{"compound": "Ba3ScRhAsO4", "space_group": "P4/nmm, tetragonal", "method": "r²SCAN+rVV10", "volume [Å³ per atom]": 18.6}
{"compound": "CdTe", "method": "hybrid DFT (HSE06)", "magnetic moment [μB per atom]": 0.00}
{"compound": "CdZn3", "space_group": "P63/mmc", "method": "r²SCAN+rVV10", "volume [Å³ per atom]": 16.4}
{"compound": "Ga8Ti7RuO28", "space_group": "P1, triclinic", "method": "hybrid DFT (HSE06)", "computed band gap with spin-orbit coupling [eV]": 2.87, "density [g/cm³]": 4.32, "energy above competing phases [meV/atom]": 114}
{"compound": "Pt3In5", "space_group": "R-3m, rhombohedral", "system": "neutral Vac_{Pt}, Pt-rich", "method": "DFT (r2SCAN)", "formation energy [eV]": 0.19}
{"compound": "Hg3Cd2Be5Te10", "space_group": "C2, monoclinic", "method": "r²SCAN+rVV10", "density [g/cm³]": 6.43, "energy above competing phases [meV/atom]": 15, "cohesive energy [eV/atom]": 2.84}
{"compound": "LiTiSiO4", "space_group": "Cmcm, orthorhombic", "method": "hybrid DFT (HSE06)", "computed band gap [eV]": 3.01}
{"compound": "LiZnGaSi3S3", "space_group": "Pmc21", "method": "r²SCAN+rVV10", "bulk modulus [GPa]": 66}
{"compound": "FeAl", "space_group": "P4/mmm", "system": "(210) surface", "method": "DFT (r2SCAN)", "surface energy [J/m²]": 2.06}
{"compound": "Al2GeSe4", "space_group": "P-3m1, trigonal", "method": "r²SCAN+D4", "magnetic moment [μB per atom]": 0.00}
{"compound": "(110) garnet-type Ca3Dy2Ge3O12 surface", "method": "DFT (r2SCAN)", "remark": "4f levels left out", "ionization energy [eV]": 5.46}
{"compound": "WO2", "space_group": "P42/mnm, tetragonal", "method": "r²SCAN+U", "density [g/cm³]": 10.23, "states at Fermi level [per eV per atom]": 0.05, "expt.": "WO2 (P21/c): density = 10.8 g/cm³"}